| Crystal | Space group | System | Functional | Remark | Result | experiment |
|---|---|---|---|---|---|---|
| ScRe6Ge6 | P6/mmm | - | DFT (PBE) | - | density of states within about 0.4 eV of the Fermi level 0.793 states/eV per atom | - |
| TaNbWC3 | P-62m | - | RPBE | - | density of states within about 0.4 eV of the Fermi level 0.470 states/eV per atom | - |
| NbMoO4 | C2/m | (010)-plane biaxial strain: +2.4%, cell clamped out of plane | DFT (PBEsol) | - | density of states within about 0.4 eV of the Fermi level 0.334 states/eV per atom; energy relative to the unstrained cell 16.12 meV/atom; mean in-plane stress, positive in tension 9.475 GPa | - |
| NbMoSe3Te | P3m1 | - | rev-vdW-DF2 | doubtful | density of states within about 0.4 eV of the Fermi level 0.450 states/eV per atom; spin polarisation near the Fermi level -2.46 %; largest spin moment on one atom 0.158 μB | - |
| B2 MnPd | - | +2% uniaxial deformation along [001] | LDA (VWN) | - | density of states within about 0.4 eV of the Fermi level 0.611 states/eV per atom; largest spin moment on one atom 3.666 μB | unstrained MnPd (CuAuI type, P4/mmm): ordered moment 4.4 μB (for Mn, 298 K, neutron diffraction) |
| LiNb2O5 | Cmcm | keeping the LiV2O5 lattice | AM05 | - | density of states within about 0.4 eV of the Fermi level 0.243 states/eV per atom | - |
| Hf2NbTiO8 | P-42m | - | DFT (PBE) | doubtful | density of states within about 0.4 eV of the Fermi level 0.222 states/eV per atom; spin polarisation near the Fermi level 51.68 % | - |
| NaLiTi4O8 | F-43m | - | DFT (PBE) | - | density of states within about 0.4 eV of the Fermi level 0.350 states/eV per atom; spin polarisation near the Fermi level 5.51 %; largest spin moment on one atom 0.076 μB | - |
| Zr3Ti3C2N4 | Cm | +3% uniaxial deformation along [010] | DFT (PBEsol) | - | density of states within about 0.4 eV of the Fermi level 0.339 states/eV per atom; energy relative to the unstrained cell 12.13 meV/atom; uniaxial stress, positive in tension 11.90 GPa | - |
| Co2OS | R-3m | AFM, alternating (0001) planes | DFT-LDA | doubtful | density of states within about 0.4 eV of the Fermi level 1.185 states/eV per atom | - |
| LiF2 | - | isolated sheet | PBE+U | doubtful | density of states within about 0.4 eV of the Fermi level 1.326 states/eV per atom | - |
| Co2Pd3Si10 | I4/mmm | (001) in-plane biaxial strain of +0.8% | AM05 | - | density of states within about 0.4 eV of the Fermi level 0.253 states/eV per atom | - |
| Ti2Si4C5 | R-3m | - | rVV10 | - | density of states within about 0.4 eV of the Fermi level 0.239 states/eV per atom | - |
| CoVO4 | Cmmm | - | DFT (PBE) | - | density of states within about 0.4 eV of the Fermi level 0.508 states/eV per atom | - |
| NbW3S8 | Pmm2 | - | DFT-LDA | - | density of states within about 0.4 eV of the Fermi level 0.268 states/eV per atom | - |
| TaNbCo4 | P-6m2 | (0001) in-plane biaxial strain of -1% | DFT (PBEsol) | - | density of states within about 0.4 eV of the Fermi level 1.432 states/eV per atom; largest spin moment on one atom 0.000 μB; mean in-plane stress, positive in tension -5.083 GPa | - |
| Al2NCl | P3m1 | - | DFT-LDA | doubtful | density of states within about 0.4 eV of the Fermi level 0.097 states/eV per atom | - |
| Cr5B3 | I4/mcm | -1.2% uniaxial deformation along [001] | DFT (PBEsol) | - | density of states within about 0.4 eV of the Fermi level 0.767 states/eV per atom | - |
| Hf2Ti2AlN3 | P-3m1 | (0001) in-plane biaxial strain of +1.5% | DFT (PBEsol) | - | density of states within about 0.4 eV of the Fermi level 0.306 states/eV per atom; energy relative to the unstrained cell 7.122 meV/atom; mean in-plane stress, positive in tension 6.201 GPa | - |
| Ti2NbN3 | C2/m | +3.6% shear strain between [010] and [100] | DFT-LDA | - | density of states within about 0.4 eV of the Fermi level 0.421 states/eV per atom; energy relative to the unstrained cell 7.405 meV/atom; shear stress 7.002 GPa | - |
| Al6N5P | P3m1 | - | DFT (PBEsol) | - | density of states within about 0.4 eV of the Fermi level 0.095 states/eV per atom | - |
| Hf5NbN6 | C2/m | (001) in-plane biaxial strain of +0.75% | DFT (PBE) | - | density of states within about 0.4 eV of the Fermi level 0.305 states/eV per atom; energy relative to the unstrained cell 1.911 meV/atom; mean in-plane stress, positive in tension 3.616 GPa | - |
| W4GeSi7 | Pm | applied [100]–[010] shear of +3.6% | DFT (PBE) | - | density of states within about 0.4 eV of the Fermi level 0.159 states/eV per atom; energy relative to the unstrained cell 10.23 meV/atom; shear stress 6.487 GPa | - |
| CuFeSeTe | Pmm2 | (001) in-plane biaxial strain of -1.6% | DFT-LDA | doubtful | density of states within about 0.4 eV of the Fermi level 0.426 states/eV per atom | - |
| Mo3P | I-42m | - | r2SCAN meta-GGA | - | density of states within about 0.4 eV of the Fermi level 0.663 states/eV per atom | - |
| CuCo2S4 | Fd-3m | - | DFT (PBEsol) | - | density of states within about 0.4 eV of the Fermi level 0.458 states/eV per atom | - |
| zeta phase FeZn13 | - | (001) in-plane biaxial strain of -0.8% | r2SCAN meta-GGA | - | density of states within about 0.4 eV of the Fermi level 0.266 states/eV per atom | - |
| Nb5ZrN6 | P-3m1 | - | DFT (PBE) | - | density of states within about 0.4 eV of the Fermi level 0.460 states/eV per atom | - |
| Hf5Ge3 | P63/mcm | - | DFT (PBE) | - | density of states within about 0.4 eV of the Fermi level 0.515 states/eV per atom | - |
| Ni | I4/mmm | - | WC | doubtful | density of states within about 0.4 eV of the Fermi level 2.128 states/eV per atom | - |
| Cd3Ag2Cu7 | P-4m2 | - | AM05 | doubtful | density of states within about 0.4 eV of the Fermi level 0.305 states/eV per atom | - |
| PdNi6AgIn4 | Pmm2 | (001) in-plane biaxial strain of +0.75% | DFT (PBE) | - | density of states within about 0.4 eV of the Fermi level 0.754 states/eV per atom; energy relative to the unstrained cell 1.062 meV/atom; mean in-plane stress, positive in tension 1.216 GPa | - |